Relaxed structures from a DFT study of Ca on Ga's site at the threading edge (a-type) dislocation in GaN (P63mc)

They can include metastable forms and reference structures, such as a clean host or a free molecule. Learned potentials proposed many of the starting structures, and made any amorphous part.

The defect in the dipole's cell (CaGa339N340, charge -1), relaxed in r2SCAN:
680
Lattice="27.1054 0 -0.0001 1.511 27.6512 -0.0001 0 0 10.3674" pbc="T T T"
Ga 12.811 1.78 0.002
Ga 26.25 1.756 -0.001
Ga 2.555 1.935 0
Ga 9.423 1.948 0.002
Ga 4.122 4.734 0.002
Ga 7.864 4.753 0.004
Ga 19.522 7.015 0
Ga 22.721 7.037 -0.001
Ga 16.334 7.077 0
Ga 13.166 7.211 -0.001
Ga 10.04 7.402 0.001
Ga 17.974 9.808 0.004
Ga 21.074 9.773 0.003
Ga 24.167 9.847 0.002
Ga 14.911 9.945 0.005
Ga 27.198 10.041 0.002
Ga 11.893 10.127 0.006
Ga 8.968 10.416 0
Ga 19.519 12.544 0.003
Ga 22.583 12.557 0.001
Ga 16.499 12.696 0.004
Ga 25.595 12.754 -0.001
Ga 13.496 12.885 0.006
Ga 10.526 13.122 0.005
Ga 4.452 13.265 0.001
Ga 7.514 13.286 0.003
Ga 18.061 15.436 0.001
Ga 15.064 15.637 0.01
Ga 12.077 15.858 0.006
Ga 2.897 15.973 0.001
Ga 9.044 16.014 0.006
Ga 5.968 16.056 0.004
Ga 16.682 18.377 0.01
Ga 13.687 18.598 0.003
Ga 1.278 18.684 -0.001
Ga 10.614 18.747 0.007
Ga 4.378 18.796 0.003
Ga 7.502 18.816 0.005
Ga 15.502 21.26 0
Ga 9.099 21.544 0.004
Ga 12.297 21.452 0.006
Ga 5.885 21.559 0.001
Ga 14.146 24.077 0
Ga 10.803 24.231 0.001
Ga 7.502 24.287 0
Ga 15.922 26.689 0.004
Ga 2.442 26.843 -0.001
Ga 12.549 26.84 0.002
Ga 5.832 26.994 -0.001
Ga 9.172 26.994 0
N 17.977 9.815 1.949
N 21.078 9.777 1.947
N 24.172 9.855 1.945
N 27.214 10.051 1.944
N 3.036 10.375 1.926
N 8.941 10.418 1.929
N 5.988 10.649 1.905
N 19.526 12.558 1.939
N 22.575 12.576 1.935
N 16.502 12.703 1.946
N 25.585 12.768 1.938
N 1.438 13.065 1.937
N 10.531 13.133 1.944
N 4.438 13.293 1.932
N 7.525 13.313 1.934
N 21.038 15.287 1.918
N 18.047 15.428 1.935
N 24.027 15.462 1.925
N 26.977 15.779 1.936
N 12.083 15.875 1.949
N 2.888 15.989 1.939
N 9.054 16.03 1.945
N 5.969 16.068 1.943
N 19.573 18.116 1.906
N 22.492 18.117 1.896
N 25.37 18.493 1.926
N 13.673 18.616 1.948
N 1.289 18.695 1.939
N 4.383 18.802 1.946
N 7.505 18.822 1.949
N 23.468 21.17 1.911
N 26.584 21.342 1.941
N 2.679 21.485 1.949
N 19.525 1.538 1.963
N 16.189 1.593 1.965
N 22.865 1.584 1.965
N 26.254 1.731 1.964
N 12.81 1.755 1.967
N 2.56 1.912 1.968
N 9.416 1.929 1.97
N 5.992 2.09 1.976
N 17.881 4.282 1.961
N 21.167 4.268 1.96
N 24.477 4.34 1.961
N 14.584 4.375 1.964
N 0.733 4.497 1.964
N 11.237 4.54 1.967
N 4.168 4.708 1.974
N 7.815 4.728 1.976
N 19.524 7.01 1.956
N 22.735 7.031 1.955
N 16.322 7.075 1.958
N 25.958 7.145 1.956
N 13.119 7.213 1.96
N 2.095 7.36 1.954
N 9.889 7.413 1.958
N 5.211 7.796 1.955
N 6.78 7.807 1.956
N 14.905 9.953 1.952
N 11.875 10.142 1.951
N 13.505 12.908 1.951
N 15.076 15.671 1.953
N 16.678 18.431 1.959
N 10.614 18.757 1.951
N 15.462 21.297 1.962
N 9.101 21.54 1.957
N 12.292 21.451 1.96
N 5.893 21.553 1.954
N 21.038 23.655 1.979
N 17.501 23.904 1.968
N 24.563 23.903 1.958
N 14.125 24.068 1.961
N 27.957 24.083 1.956
N 4.196 24.226 1.959
N 10.799 24.215 1.963
N 7.501 24.272 1.961
N 19.35 26.47 1.963
N 22.728 26.476 1.97
N 26.147 26.642 1.962
N 15.926 26.652 1.969
N 2.444 26.817 1.962
N 12.546 26.82 1.966
N 5.829 26.97 1.967
N 9.174 26.972 1.968
N 18.548 21.164 2.151
Ga 19.895 19.951 2.526
Ga 22.127 19.951 2.465
Ga 17.851 0.675 2.588
Ga 21.198 0.679 2.591
Ga 14.466 0.834 2.595
Ga 24.588 0.826 2.591
Ga 0.888 1.001 2.593
Ga 11.081 1.006 2.595
Ga 4.307 1.172 2.592
Ga 7.678 1.174 2.593
Ga 16.216 3.439 2.593
Ga 19.521 3.382 2.592
Ga 22.834 3.427 2.592
Ga 12.878 3.592 2.595
Ga 26.187 3.567 2.593
Ga 2.483 3.751 2.598
Ga 9.496 3.77 2.599
Ga 5.994 3.967 2.599
Ga 17.908 6.123 2.595
Ga 21.136 6.108 2.594
Ga 14.685 6.217 2.595
Ga 24.375 6.178 2.593
Ga 0.53 6.332 2.593
Ga 11.448 6.379 2.595
Ga 3.819 6.531 2.595
Ga 8.174 6.553 2.597
Ga 19.519 8.849 2.597
Ga 16.402 8.917 2.599
Ga 22.65 8.869 2.596
Ga 25.759 8.98 2.597
Ga 13.323 9.057 2.6
Ga 1.702 9.185 2.599
Ga 10.29 9.245 2.602
Ga 4.611 9.552 2.593
Ga 7.378 9.569 2.594
Ga 17.979 11.649 2.597
Ga 21.057 11.608 2.594
Ga 24.132 11.688 2.594
Ga 14.946 11.799 2.599
Ga 27.154 11.893 2.593
Ga 11.944 11.994 2.599
Ga 3.008 12.197 2.594
Ga 8.972 12.24 2.597
Ga 5.988 12.406 2.595
Ga 19.511 14.38 2.591
Ga 22.574 14.397 2.587
Ga 16.501 14.54 2.596
Ga 25.585 14.602 2.587
Ga 13.52 14.759 2.599
Ga 1.439 14.897 2.59
Ga 10.527 14.967 2.597
Ga 4.446 15.098 2.596
Ga 7.506 15.119 2.598
Ga 21.031 17.094 2.563
Ga 18.059 17.257 2.583
Ga 24.017 17.285 2.575
Ga 15.122 17.525 2.599
Ga 26.939 17.618 2.586
Ga 12.11 17.716 2.597
Ga 2.861 17.813 2.592
Ga 5.95 17.89 2.595
Ga 9.048 17.855 2.597
Ga 16.957 20.263 2.638
Ga 25.079 20.311 2.571
Ga 13.839 20.451 2.591
Ga 28.221 20.519 2.582
Ga 4.304 20.629 2.589
Ga 10.679 20.588 2.595
Ga 7.497 20.651 2.593
Ga 19.131 22.909 2.643
Ga 22.897 22.93 2.569
Ga 15.759 23.116 2.577
Ga 26.313 23.156 2.577
Ga 2.559 23.313 2.585
Ga 12.429 23.281 2.59
Ga 5.861 23.386 2.589
Ga 9.14 23.374 2.591
Ga 21.036 25.549 2.583
Ga 17.594 25.73 2.589
Ga 24.474 25.731 2.586
Ga 14.201 25.897 2.592
Ga 27.885 25.912 2.588
Ga 4.166 26.064 2.59
Ga 7.503 26.113 2.591
Ga 10.833 26.054 2.592
N 17.912 6.129 4.548
N 21.129 6.116 4.547
N 14.709 6.218 4.548
N 24.351 6.184 4.545
N 0.45 6.324 4.542
N 11.532 6.366 4.545
N 3.563 6.489 4.524
N 8.436 6.51 4.526
N 19.516 8.842 4.541
N 16.403 8.906 4.542
N 22.645 8.862 4.539
N 13.34 9.041 4.542
N 25.744 8.968 4.537
N 1.665 9.165 4.533
N 10.331 9.222 4.538
N 4.54 9.537 4.505
N 7.453 9.554 4.507
N 17.968 11.63 4.536
N 21.057 11.592 4.533
N 24.142 11.67 4.531
N 14.938 11.78 4.541
N 27.162 11.877 4.533
N 11.939 11.973 4.542
N 3.005 12.19 4.525
N 8.977 12.232 4.529
N 5.989 12.369 4.516
N 19.499 14.346 4.523
N 22.59 14.365 4.518
N 16.494 14.524 4.536
N 25.597 14.589 4.525
N 13.51 14.737 4.543
N 1.448 14.885 4.529
N 10.519 14.954 4.538
N 4.454 15.08 4.53
N 7.498 15.101 4.533
N 21.037 17.009 4.481
N 18.088 17.243 4.516
N 24.003 17.277 4.501
N 15.133 17.503 4.542
N 26.928 17.606 4.528
N 12.111 17.703 4.545
N 2.859 17.803 4.535
N 9.043 17.845 4.542
N 5.947 17.883 4.539
N 21.832 19.863 4.54
N 24.946 20.299 4.527
N 28.183 20.518 4.54
N 4.292 20.633 4.544
N 7.495 20.654 4.547
N 22.868 22.961 4.545
N 15.773 23.131 4.55
N 26.301 23.171 4.546
N 2.555 23.331 4.549
N 17.847 0.705 4.558
N 21.201 0.71 4.557
N 14.466 0.861 4.558
N 24.589 0.856 4.554
N 0.888 1.031 4.557
N 11.081 1.032 4.56
N 4.312 1.206 4.563
N 7.672 1.206 4.564
N 19.52 3.401 4.553
N 22.832 3.449 4.553
N 16.216 3.458 4.554
N 12.885 3.608 4.556
N 26.18 3.587 4.553
N 2.471 3.767 4.562
N 9.51 3.782 4.564
N 5.994 4.027 4.575
N 20.26 19.859 4.565
N 17.1 20.234 4.61
N 13.882 20.445 4.551
N 10.689 20.587 4.551
N 19.21 22.965 4.621
N 12.431 23.295 4.555
N 5.859 23.401 4.551
N 9.139 23.387 4.553
N 21.038 25.596 4.56
N 17.598 25.756 4.557
N 24.473 25.76 4.554
N 14.201 25.923 4.558
N 27.885 25.941 4.552
N 4.169 26.092 4.555
N 7.502 26.135 4.556
N 10.828 26.079 4.559
Ga 4.885 7.713 5.089
Ga 7.111 7.73 5.092
Ga 16.188 1.614 5.183
Ga 19.522 1.556 5.182
Ga 22.863 1.608 5.182
Ga 12.816 1.772 5.185
Ga 26.248 1.755 5.183
Ga 2.555 1.935 5.184
Ga 9.425 1.947 5.185
Ga 5.994 2.121 5.182
Ga 17.882 4.294 5.183
Ga 21.163 4.282 5.182
Ga 14.591 4.386 5.182
Ga 24.468 4.356 5.181
Ga 0.712 4.509 5.179
Ga 11.261 4.547 5.181
Ga 4.122 4.734 5.186
Ga 7.865 4.752 5.188
Ga 19.522 7.015 5.184
Ga 22.72 7.037 5.183
Ga 16.334 7.076 5.184
Ga 25.912 7.146 5.181
Ga 13.166 7.211 5.183
Ga 1.947 7.351 5.182
Ga 10.041 7.401 5.184
Ga 17.974 9.809 5.188
Ga 21.074 9.774 5.186
Ga 24.166 9.85 5.186
Ga 14.911 9.945 5.189
Ga 27.196 10.043 5.185
Ga 11.895 10.129 5.189
Ga 3.013 10.375 5.182
Ga 8.968 10.416 5.184
Ga 5.99 10.574 5.171
Ga 19.519 12.546 5.187
Ga 22.58 12.565 5.184
Ga 16.498 12.696 5.189
Ga 25.59 12.762 5.182
Ga 13.5 12.893 5.189
Ga 1.444 13.057 5.183
Ga 10.526 13.123 5.189
Ga 4.452 13.266 5.185
Ga 7.514 13.286 5.187
Ga 21.039 15.259 5.179
Ga 18.055 15.429 5.187
Ga 24.022 15.461 5.176
Ga 15.076 15.658 5.19
Ga 26.981 15.766 5.18
Ga 12.079 15.862 5.191
Ga 2.895 15.973 5.185
Ga 9.046 16.014 5.19
Ga 5.968 16.056 5.188
Ga 19.652 18.098 5.187
Ga 22.422 18.101 5.159
Ga 16.725 18.398 5.197
Ga 25.329 18.476 5.177
Ga 13.698 18.602 5.196
Ga 1.271 18.684 5.182
Ga 10.62 18.746 5.191
Ga 4.376 18.796 5.186
Ga 7.504 18.816 5.189
Ga 18.841 21.114 5.22
Ga 23.217 21.136 5.164
Ga 15.554 21.288 5.192
Ga 26.5 21.332 5.171
Ga 12.329 21.447 5.187
Ga 2.652 21.489 5.18
Ga 9.11 21.543 5.187
Ga 5.888 21.558 5.184
Ga 21.042 23.713 5.187
Ga 17.512 23.909 5.192
Ga 24.542 23.914 5.179
Ga 14.143 24.076 5.186
Ga 27.945 24.1 5.179
Ga 4.194 24.243 5.182
Ga 10.806 24.227 5.185
Ga 7.503 24.285 5.184
Ga 19.346 26.495 5.183
Ga 22.724 26.502 5.178
Ga 15.936 26.668 5.185
Ga 26.139 26.666 5.182
Ga 2.441 26.842 5.183
Ga 12.552 26.839 5.186
Ga 5.832 26.993 5.183
Ga 9.174 26.992 5.184
N 19.524 1.537 7.147
N 16.19 1.593 7.149
N 22.866 1.585 7.146
N 26.255 1.731 7.147
N 12.809 1.755 7.149
N 17.881 4.282 7.145
N 21.167 4.268 7.144
N 24.477 4.34 7.144
N 14.584 4.374 7.147
N 0.733 4.497 7.148
N 19.524 7.01 7.139
N 22.735 7.031 7.139
N 16.322 7.075 7.141
N 25.958 7.144 7.139
N 13.119 7.213 7.143
N 2.095 7.359 7.138
N 9.889 7.413 7.141
N 5.212 7.796 7.138
N 6.78 7.807 7.14
N 17.977 9.815 7.133
N 21.078 9.777 7.13
N 24.173 9.855 7.129
N 14.905 9.953 7.136
N 27.214 10.05 7.127
N 11.875 10.141 7.134
N 3.037 10.375 7.11
N 8.941 10.418 7.113
N 5.988 10.649 7.088
N 19.527 12.557 7.122
N 22.576 12.575 7.118
N 16.503 12.703 7.13
N 25.587 12.766 7.12
N 13.505 12.907 7.133
N 1.438 13.064 7.121
N 10.531 13.133 7.128
N 4.439 13.292 7.116
N 7.525 13.313 7.118
N 21.04 15.286 7.099
N 18.05 15.43 7.122
N 24.032 15.455 7.106
N 15.076 15.669 7.131
N 26.979 15.778 7.12
N 12.084 15.876 7.133
N 2.889 15.989 7.123
N 9.055 16.03 7.129
N 5.969 16.068 7.126
N 19.583 18.113 7.099
N 22.504 18.093 7.064
N 16.682 18.402 7.119
N 25.375 18.493 7.112
N 13.679 18.617 7.138
N 1.292 18.695 7.122
N 4.384 18.802 7.129
N 7.507 18.821 7.133
N 10.616 18.757 7.134
N 23.501 21.183 7.086
N 15.457 21.309 7.128
N 26.596 21.345 7.12
N 2.683 21.486 7.131
N 9.102 21.54 7.139
N 12.295 21.451 7.137
N 5.895 21.554 7.137
N 21.073 23.666 7.148
N 17.481 23.907 7.142
N 24.569 23.907 7.144
N 14.125 24.068 7.148
N 27.96 24.085 7.139
N 4.198 24.226 7.142
N 10.799 24.215 7.146
N 7.502 24.272 7.145
N 22.73 26.479 7.147
N 26.148 26.644 7.145
N 15.927 26.652 7.147
N 2.445 26.818 7.146
N 12.546 26.82 7.149
N 5.829 26.971 7.15
N 2.561 1.913 7.151
N 9.416 1.929 7.153
N 5.992 2.09 7.159
N 11.237 4.54 7.151
N 4.168 4.708 7.157
N 7.815 4.728 7.16
N 18.587 21.162 7.198
N 19.352 26.466 7.155
N 9.174 26.972 7.151
Ga 22.194 19.927 7.631
Ga 19.962 19.946 7.698
Ga 17.851 0.675 7.775
Ga 21.2 0.681 7.774
Ga 14.465 0.835 7.778
Ga 24.589 0.827 7.775
Ga 0.889 1.002 7.777
Ga 11.081 1.006 7.779
Ga 4.307 1.172 7.775
Ga 7.678 1.174 7.776
Ga 16.217 3.439 7.777
Ga 19.521 3.383 7.776
Ga 22.834 3.428 7.776
Ga 12.877 3.592 7.778
Ga 26.188 3.567 7.777
Ga 2.484 3.752 7.781
Ga 9.496 3.77 7.783
Ga 5.994 3.967 7.783
Ga 17.908 6.123 7.778
Ga 21.136 6.109 7.777
Ga 14.685 6.217 7.779
Ga 24.376 6.179 7.777
Ga 0.53 6.332 7.776
Ga 11.448 6.379 7.778
Ga 3.819 6.531 7.778
Ga 8.174 6.553 7.781
Ga 19.519 8.849 7.78
Ga 16.402 8.917 7.782
Ga 22.65 8.868 7.779
Ga 25.759 8.979 7.78
Ga 13.324 9.057 7.784
Ga 1.702 9.184 7.782
Ga 10.29 9.245 7.785
Ga 4.611 9.552 7.777
Ga 7.378 9.569 7.777
Ga 17.98 11.649 7.781
Ga 21.058 11.607 7.778
Ga 24.133 11.687 7.777
Ga 14.946 11.799 7.783
Ga 27.156 11.891 7.776
Ga 11.944 11.993 7.782
Ga 3.009 12.196 7.777
Ga 8.972 12.24 7.781
Ga 5.988 12.406 7.779
Ga 19.513 14.379 7.775
Ga 22.576 14.395 7.77
Ga 16.502 14.541 7.78
Ga 25.589 14.597 7.77
Ga 13.52 14.757 7.781
Ga 1.441 14.897 7.774
Ga 10.527 14.967 7.782
Ga 4.447 15.097 7.78
Ga 7.506 15.119 7.782
Ga 21.044 17.088 7.756
Ga 18.067 17.257 7.784
Ga 24.028 17.275 7.757
Ga 15.124 17.517 7.788
Ga 26.944 17.617 7.769
Ga 12.111 17.716 7.782
Ga 2.864 17.812 7.776
Ga 5.951 17.89 7.779
Ga 9.049 17.855 7.781
Ga 16.922 20.229 7.774
Ga 25.1 20.313 7.759
Ga 1.123 20.519 7.765
Ga 13.838 20.454 7.782
Ga 4.307 20.629 7.772
Ga 10.68 20.589 7.777
Ga 7.498 20.651 7.776
Ga 22.911 22.929 7.767
Ga 19.168 22.994 7.768
Ga 15.756 23.116 7.779
Ga 26.318 23.158 7.761
Ga 2.561 23.313 7.768
Ga 12.427 23.28 7.774
Ga 5.861 23.386 7.773
Ga 9.139 23.374 7.775
Ga 21.048 25.558 7.779
Ga 17.588 25.732 7.78
Ga 24.477 25.735 7.77
Ga 14.201 25.898 7.776
Ga 27.886 25.914 7.771
Ga 4.166 26.064 7.773
Ga 7.503 26.113 7.775
Ga 10.833 26.054 7.776
N 21.98 19.776 9.645
N 17.848 0.718 9.741
N 21.214 0.73 9.74
N 14.457 0.878 9.74
N 24.592 0.859 9.738
N 0.889 1.032 9.741
N 11.078 1.034 9.744
N 4.312 1.206 9.746
N 7.671 1.207 9.747
N 19.522 3.406 9.737
N 16.216 3.463 9.738
N 22.836 3.456 9.736
N 12.882 3.614 9.739
N 26.181 3.588 9.737
N 2.471 3.767 9.745
N 9.508 3.783 9.748
N 17.912 6.13 9.731
N 21.13 6.117 9.73
N 14.709 6.219 9.731
N 24.352 6.186 9.729
N 0.451 6.323 9.726
N 11.531 6.368 9.729
N 3.563 6.489 9.707
N 8.436 6.51 9.71
N 19.516 8.842 9.724
N 16.403 8.905 9.726
N 22.645 8.862 9.723
N 13.34 9.041 9.726
N 25.745 8.967 9.72
N 1.666 9.163 9.717
N 10.33 9.221 9.721
N 4.54 9.536 9.689
N 7.453 9.554 9.69
N 17.968 11.628 9.72
N 21.057 11.59 9.717
N 24.145 11.665 9.714
N 14.939 11.779 9.724
N 27.166 11.872 9.716
N 11.935 11.968 9.725
N 3.007 12.189 9.709
N 8.976 12.231 9.713
N 5.989 12.369 9.699
N 19.5 14.343 9.706
N 22.598 14.354 9.701
N 16.498 14.524 9.72
N 25.609 14.576 9.707
N 13.5 14.722 9.725
N 1.452 14.883 9.713
N 10.515 14.951 9.722
N 4.455 15.079 9.713
N 7.497 15.1 9.716
N 21.066 16.987 9.672
N 24.045 17.245 9.684
N 18.102 17.259 9.715
N 15.102 17.459 9.729
N 26.943 17.602 9.711
N 12.098 17.698 9.728
N 2.864 17.802 9.718
N 9.038 17.844 9.725
N 5.947 17.882 9.722
N 20.471 19.831 9.72
N 16.845 20.121 9.673
N 24.98 20.298 9.713
N 13.815 20.447 9.737
N 28.193 20.519 9.724
N 4.294 20.633 9.728
N 10.667 20.588 9.732
N 7.489 20.654 9.73
N 22.871 22.956 9.738
N 15.784 23.128 9.75
N 26.306 23.172 9.73
N 2.557 23.332 9.732
N 12.426 23.299 9.74
N 19.257 23.282 9.66
N 5.859 23.402 9.735
N 9.136 23.389 9.737
N 21.082 25.66 9.749
N 17.572 25.814 9.742
N 24.481 25.764 9.738
N 14.196 25.927 9.741
N 27.888 25.943 9.736
N 4.17 26.093 9.739
N 7.501 26.137 9.74
N 10.825 26.083 9.742
N 5.994 4.028 9.759
Ga 4.885 7.713 10.273
Ga 7.111 7.73 10.275
Ga 22.472 18.057 10.35
Ca 18.803 21.143 10.266
Ga 23.239 21.113 10.338
Ga 16.187 1.618 10.365
Ga 19.526 1.561 10.364
Ga 22.869 1.617 10.366
Ga 5.993 2.121 10.366
Ga 17.882 4.295 10.366
Ga 21.165 4.284 10.366
Ga 14.59 4.388 10.366
Ga 24.47 4.359 10.365
Ga 0.713 4.509 10.363
Ga 11.259 4.55 10.364
Ga 25.914 7.146 10.365
Ga 1.948 7.35 10.365
Ga 3.014 10.374 10.365
Ga 5.99 10.574 10.355
Ga 1.446 13.055 10.366
Ga 21.045 15.244 10.365
Ga 24.035 15.441 10.361
Ga 26.985 15.764 10.362
Ga 19.7 18.12 10.353
Ga 25.346 18.473 10.357
Ga 26.513 21.334 10.357
Ga 2.656 21.49 10.364
Ga 21.024 23.772 10.358
Ga 24.541 23.913 10.36
Ga 17.545 23.967 10.362
Ga 27.946 24.102 10.362
Ga 4.194 24.245 10.365
Ga 19.352 26.505 10.355
Ga 22.742 26.527 10.366
Ga 26.143 26.668 10.365
